non-crystalline In–Ga–Zn oxide with [In]:[Ga]:[Zn] = 4:2:3, Zn atom (bonded to 4 O; 2.47 Å from the defect) at interstitial H (charge -1; as a hydroxyl; nearest metals Zn at 2.5 Å, Zn at 2.5 Å, In at 2.6 Å, In at 2.9 Å and In at 3.0 Å) by r2SCAN meta-GGA (remark: not checked against measurements; a learned potential made the glass; it may ionize in a larger cell; metals trap two of the electrons, and in HSE06 such forms are almost never as stable as charge +1; without the cell's charged background, about 0.2 eV higher per unit of positive charge; with the core hole its sign may differ) => initial-state contribution to the Zn 1s binding energy shift from the average over Zn atoms in the defect-free film 0.16 eV, initial-state chemical shift of the Zn 1s XPS binding energy from the same atom's defect-free value 0.40 eV
non-crystalline In–Ga–Zn oxide with [In]:[Ga]:[Zn] = 1:1:4, Zn atom (bonded to 4 O; 3.17 Å from the defect) at an O vacancy holding one H (charge -1; as H on metal; the missing O was bonded to 4 Zn; nearest metals Zn at 1.1 Å, Zn at 1.6 Å, Zn at 2.2 Å, Zn at 3.2 Å and Zn at 3.3 Å) by r2SCAN meta-GGA (remark: not checked against measurements; a learned potential made the glass; metals trap two of the electrons, and in HSE06 such forms are almost never as stable as charge +1; includes a lasting rearrangement of the glass; without the cell's charged background, about 0.2 eV higher per unit of positive charge; with the core hole its sign may differ) => initial-state contribution to the Zn 1s binding energy shift from the average over Zn atoms in the defect-free film -0.11 eV, initial-state chemical shift of the Zn 1s XPS binding energy from the same atom's defect-free value -0.10 eV
low-density amorphous InGaZnO4 (5.24 g/cm³), Zn atom (neighbours O at 1.86 and 1.97 Å; H at 1.57 Å; nearest metal Ga at 2.99 Å; 1.57 Å from the defect) at an O vacancy holding one H (charge -1; as H on metal; the missing O was bonded to 1 In and 2 Zn; nearest metals In at 1.7 Å, Zn at 1.8 Å, Zn at 1.9 Å, Zn at 2.5 Å and Zn at 3.2 Å) by r2SCAN meta-GGA (remark: not checked against measurements; a learned potential made the glass; metals trap two of the electrons, and in HSE06 such forms are almost never as stable as charge +1; without the cell's charged background, about 0.2 eV higher per unit of positive charge; with the core hole its sign may differ) => initial-state contribution to the Zn 1s binding energy shift from the average over Zn atoms in the defect-free film 0.93 eV, initial-state chemical shift of the Zn 1s XPS binding energy from the same atom's defect-free value 0.73 eV
amorphous In-Zn-O with In:Zn = 1:3, Zn atom (bonded to 4 O; 3.77 Å from the defect) at an O vacancy (charge 0; the missing O was bonded to 2 In and 1 Zn; nearest metals Zn at 1.6 Å, In at 1.9 Å, In at 2.3 Å, Zn at 2.7 Å and Zn at 3.1 Å) by r2SCAN meta-GGA (remark: not checked against measurements; a learned potential made the glass; it may ionize in a larger cell; with the core hole its sign may differ) => initial-state contribution to the Zn 1s binding energy shift from the average over Zn atoms in the defect-free film -0.15 eV, initial-state chemical shift of the Zn 1s XPS binding energy from the same atom's defect-free value 0.10 eV
non-crystalline In–Ga–Zn oxide with [In]:[Ga]:[Zn] = 5:1:3, Zn atom (with a share of the trapped electrons; neighbours O at 1.98, 2.02 and 2.09 Å; nearest metal In at 2.64 Å; 2.36 Å from the defect) at interstitial H (charge -1; as a hydroxyl; nearest metals Zn at 2.4 Å, Zn at 2.5 Å, In at 2.5 Å, In at 2.9 Å and In at 3.3 Å) by r2SCAN meta-GGA (remark: not checked against measurements; a learned potential made the glass; it may ionize in a larger cell; metals trap two of the electrons, and in HSE06 such forms are almost never as stable as charge +1; includes a lasting rearrangement of the glass; without the cell's charged background, about 0.2 eV higher per unit of positive charge; with the core hole its sign may differ) => initial-state contribution to the Zn 1s binding energy shift from the average over Zn atoms in the defect-free film 0.75 eV, initial-state chemical shift of the Zn 1s XPS binding energy from the same atom's defect-free value 1.06 eV
amorphous Ga-Zn-O with Ga:Zn = 1:5, Zn atom (bonded to 4 O; 3.66 Å from the defect) at an O vacancy (charge 0; the missing O was bonded to 1 Ga and 3 Zn; nearest metals Zn at 1.3 Å, Zn at 1.6 Å, Zn at 1.8 Å, Ga at 2.3 Å and Zn at 3.3 Å) by r2SCAN meta-GGA (remark: not checked against measurements; a learned potential made the glass; with the core hole its sign may differ) => initial-state contribution to the Zn 1s binding energy shift from the average over Zn atoms in the defect-free film 0.75 eV, initial-state chemical shift of the Zn 1s XPS binding energy from the same atom's defect-free value -0.05 eV
non-crystalline In–Ga–Zn oxide with [In]:[Ga]:[Zn] = 5:1:6, Zn atom (bonded to 5 O; 3.77 Å from the defect) at an O vacancy (charge +2; the missing O was bonded to 1 In and 3 Zn; nearest metals Zn at 1.8 Å, Zn at 2.4 Å, Zn at 2.5 Å, Zn at 2.9 Å and In at 3.2 Å) by r2SCAN meta-GGA (remark: not checked against measurements; a learned potential made the glass; without the cell's charged background, about 0.2 eV higher per unit of positive charge; with the core hole its sign may differ) => initial-state contribution to the Zn 1s binding energy shift from the average over Zn atoms in the defect-free film -0.14 eV, initial-state chemical shift of the Zn 1s XPS binding energy from the same atom's defect-free value -0.09 eV
amorphous In-Ga-Zn oxide (In:Ga:Zn = 1:1:2), Zn atom (bonded to 5 O; 3.51 Å from the defect) at an O vacancy holding two H (charge +2; as one H on metal and a hydroxyl; the missing O was bonded to 2 In and 2 Zn; nearest metals Zn at 1.8 Å, In at 2.1 Å, In at 2.4 Å, Zn at 3.0 Å and Ga at 3.4 Å) by r2SCAN meta-GGA (remark: not checked against measurements; a learned potential made the glass; without the cell's charged background, about 0.2 eV higher per unit of positive charge; with the core hole its sign may differ) => initial-state contribution to the Zn 1s binding energy shift from the average over Zn atoms in the defect-free film -0.19 eV, initial-state chemical shift of the Zn 1s XPS binding energy from the same atom's defect-free value 0.07 eV
amorphous Ga-Zn oxide (Ga:Zn = 1:2), Zn atom (bonded to 5 O; to 4 O without the defect; 2.42 Å from the defect) at an O vacancy holding two H (charge 0; as two H on metals; the missing O was bonded to 2 Ga and 1 Zn; nearest metals Ga at 1.8 Å, Zn at 2.0 Å, Zn at 2.5 Å, Zn at 2.6 Å and Zn at 3.5 Å) by r2SCAN meta-GGA (remark: not checked against measurements; a learned potential made the glass; includes a lasting rearrangement of the glass; with the core hole its sign may differ) => initial-state contribution to the Zn 1s binding energy shift from the average over Zn atoms in the defect-free film -0.12 eV, initial-state chemical shift of the Zn 1s XPS binding energy from the same atom's defect-free value -0.17 eV
amorphous In-Zn-O with In:Zn = 1:1, Zn atom (bonded to 4 O; 3.05 Å from the defect) at interstitial H (charge -1; as a hydroxyl; nearest metals Zn at 2.3 Å, In at 2.5 Å, In at 2.6 Å, In at 2.8 Å and In at 2.8 Å) by r2SCAN meta-GGA (remark: not checked against measurements; a learned potential made the glass; metals trap two of the electrons, and in HSE06 such forms are almost never as stable as charge +1; includes a lasting rearrangement of the glass; without the cell's charged background, about 0.2 eV higher per unit of positive charge; with the core hole its sign may differ) => initial-state contribution to the Zn 1s binding energy shift from the average over Zn atoms in the defect-free film 0.27 eV, initial-state chemical shift of the Zn 1s XPS binding energy from the same atom's defect-free value 0.01 eV
non-crystalline In–Ga–Zn oxide with [In]:[Ga]:[Zn] = 3:1:2, Zn atom (bonded to 4 O; 3.83 Å from the defect) at an O vacancy holding one H (charge +1; as H on metal; the missing O was bonded to 3 In and 1 Zn; nearest metals Zn at 1.8 Å, In at 2.1 Å, In at 2.5 Å, In at 2.6 Å and Zn at 3.6 Å) by r2SCAN meta-GGA (remark: not checked against measurements; a learned potential made the glass; without the cell's charged background, about 0.2 eV higher per unit of positive charge; with the core hole its sign may differ) => initial-state contribution to the Zn 1s binding energy shift from the average over Zn atoms in the defect-free film 0.28 eV, initial-state chemical shift of the Zn 1s XPS binding energy from the same atom's defect-free value 0.07 eV
non-crystalline In–Ga–Zn oxide with [In]:[Ga]:[Zn] = 4:1:1, Zn atom (bonded to 4 O; 2.70 Å from the defect) at interstitial H (charge -1; as H on metal; nearest metals Zn at 1.7 Å, Ga at 1.7 Å, Zn at 2.3 Å, Zn at 2.7 Å and Ga at 3.1 Å) by r2SCAN meta-GGA (remark: not checked against measurements; a learned potential made the glass; usually not the lowest form at this charge; without the cell's charged background, about 0.2 eV higher per unit of positive charge; with the core hole its sign may differ) => initial-state contribution to the Zn 1s binding energy shift from the average over Zn atoms in the defect-free film -0.26 eV, initial-state chemical shift of the Zn 1s XPS binding energy from the same atom's defect-free value 0.02 eV